Q: What does HSE06 give for a neutral Ga vacancy defect (Vac(Ga)) (site 2 of 3) in Ga₃Al₂As₄Sb (#8) (30-atom cell, from the pure elements) (remark: doubtful: it includes the strain energy of another functional's geometry)?
A: The defect formation energy is 4.28 eV.

Q: What does r²SCAN give for Cu₂ZnGeTeSe₃ (#1)?
A: The energy of formation is -0.38 eV per atom.

Q: What does r2SCAN+D4 give for AlGaSiO5 (Cmc21) (remark: doubtful: it includes the strain energy of another functional's geometry)?
A: The energy of mixing from Al2SiO5 and Ga2SiO5 in the Cmcm structure is 3.969 meV/atom.

Q: What does MACE-MPA-0 (machine-learned potential) give for K2AgAuTe2 (P-6m2) (remark: without LO-TO splitting)?
A: The top optical phonon is 144 cm⁻¹.

Q: What does PBEsol give for Ag₄AlGa (#150)?
A: The volume is 16.2 Å³ per atom.

Q: What does TASK give for S substituting for Cl (site 1 of 3) in Zr2BrCl5 (Amm2) (1 in 20) (remark: doubtful: a missing or small moment may come from starting with too little spin, or none)?
A: The theoretical gap between filled and empty levels is 0.000 eV.

Q: What does v2-sregTM give for a (110) slab of Ca₄AuSnN₂ (#38) (7.1 Å film)?
A: The work function is 3.43 eV.

Q: What does HSE06 give for ZnSiSbAs (I212121)?
A: The density is 4.907 g/cm³, the mean distance to the nearest neighbour is 2.467 Å, the lattice constant a is 5.826 Å, the lattice constant b is 5.889 Å, the lattice constant c is 11.45 Å and the mean distance from Zn to its 4 nearest neighbours is 2.563 Å.

Q: What does PBEsol give for Sc₂InGaO₆ (#148)?
A: The mean electronic relative permittivity is 4.436, the long-wavelength refractive index (mean over directions) is 2.106 and the birefringence (extraordinary less ordinary index) is -0.140.

Task: estimate the HSE06 result for Sr-site Ag (Ag(Sr)) in SrSnO₃ (#167) (12.5% Ag).
Answer: theoretical widest gap near the Fermi level 2.820 eV, theoretical gap between filled and empty levels 0.324 eV, net spin moment of the cell 1 μB and largest spin moment on one atom 0.309 μB
Measurements on undoped SrSnO3 (Pnma) find a band gap of 4.0 eV (approximate value).

Task: estimate the HSE06 result for In-site Al (Al(In)) (12-fold site) in LaAuIn₅ (#123) (1 in 20).
Answer: density of states within about 0.4 eV of the Fermi level 0.369 states/eV per atom

Task: estimate the PBEsol result for a (100) slab of Np₂Ni₂In (#127) (10.5 Å film) (remark: not the ground state).
Answer: surface energy 1.61 J/m²

Task: estimate the HSE06 result for Ge-site Ir (Ir(Ge)) in Zr₃GeO₈ (#121) (1 in 4).
Answer: substitution energy 5.28 eV

Q: What does HSE06 give for GaAl5As3Sb3 (Pmm2)?
A: The theoretical widest gap near the Fermi level is 1.343 eV and the theoretical gap between filled and empty levels is 1.343 eV.

Task: estimate the rVV10 result for Ag₂MoBr₆ (#148).
Answer: lowest optical phonon at the zone centre (negative if imaginary) 23.16 cm⁻¹

Q: What does sX-LDA give for the (101) surface of NaBeP (P4/nmm) (13.0 Å film)?
A: The electron affinity is 3.89 eV.

Q: What does r²SCAN give for Bi-site Sb (Sb(Bi)) in La₅Rh₂Bi (#69) (1 in 4) (remark: doubtful: the k-mesh, or the interpolation on it, may be too coarse)?
A: The lattice constant a is 11.51 Å and the lattice constant b is 11.65 Å.

Task: estimate the HISS result for a (101̄0) slab of Zr₆GeBi₂ (#189) (19.8 Å film).
Answer: work function 3.79 eV

Task: estimate the PBEsol result for a (100) slab of MoCo₃Ni₄ (#139) (6.9 Å film) (remark: doubtful).
Answer: work function 4.80 eV

Task: estimate the vdW-DF-cx result for a (110) slab of MnRhNiAl (#216) (8.3 Å film) (remark: doubtful: it includes the strain energy of another functional's geometry).
Answer: surface energy 2.29 J/m²

Task: estimate the HSE06 result for a neutral Na vacancy in a sheet of Na2HfI6 (36-atom cell).
Answer: theoretical widest gap near the Fermi level 2.955 eV, theoretical gap between filled and empty levels 0.000 eV, net spin moment of the cell 1 μB and largest spin moment on one atom 0.088 μB

Q: What does vdW-DF3-opt1 give for neutral antisite Ir on the Ta sublattice (Ir(Ta)) (12-fold site) in Ta₇Ir (#200) (32-atom cell)?
A: The density of states within about 0.4 eV of the Fermi level is 0.783 states/eV per atom.

Q: What does SOGGA give for HgB₂₄P₁₀As₁₀Sb₅ (#5) (remark: doubtful: the moment doesn't fit the electron count, so bands are partly filled on this k-mesh)?
A: The largest spin moment on one atom is 0.058 μB.

Task: estimate the vdW-DF3-opt1 result for a (110) slab of V₅Ir₄Pt (#123) (7.7 Å film).
Answer: density of states within about 0.2 eV of the Fermi level 1.304 states/eV per atom